Rb2MgMnF6 (rubidium magnesium manganese fluoride) (space group No. 225) (spins alternating (001) planes) was studied in TPSSh, where its max. atomic spin moment m_s equals 4.636 Bohr magnetons.
Ca2MnSbO6 (space group C2/m) (+3.6% shear strain between [001] and [010]) was studied in PBEsol+SOC (remark: not the ground state), where its max. atomic spin moment m_s equals 3.552 Bohr magnetons and its maximum magnitude of the site-projected orbital moment equals 0.006 Bohr magnetons.